At the r2SCAN+rVV10 level, tetragonal (P42/nmc) Hf0.5Zr0.5O2 with Zn on 3.12% of the cation sites and compensating vacancies on 1.56% of the O sites (clamped to the polar phase's (111) plane at +2% biaxial strain, in its own lowest orientation, one quasi-random Zr16Hf15ZnO63 cell) (remark: the tetragonal cell is distorted, and is tetragonal only on average) shows an effective coordination of O atoms of 3.2 and an average bond length of O of 2.133 angstrom. At the r2SCAN+rVV10 level, non-polar orthorhombic (Pbcn) HfO2 with Ca on 3.12% of the cation sites and Ta on 6.25% of the cation sites (stress-free, one quasi-random Hf29Ta2CaO64 cell) shows an effective coordination of O atoms of 2.9 and an average bond length of O of 2.074 angstrom. At the r2SCAN+rVV10 level, aluminum and tungsten co-doped HfO2, monoclinic P21/c polymorph, 12.5% and 6.25% of cation sites respectively (σ = 0, single SQS configuration, Hf26Al4W2O64) shows an effective coordination of O atoms of 3.1 and an average bond length of O of 2.070 angstrom. According to r2SCAN+rVV10, monoclinic (P21/c) Hf0.5Zr0.5O2 with Sn on 6.25% of the cation sites (clamped to the polar phase's (111) plane at +2% biaxial strain, in its own lowest orientation, one quasi-random Hf15Zr15Sn2O64 cell) has an effective coordination of O atoms of 3.4 and an average bond length of O of 2.129 angstrom.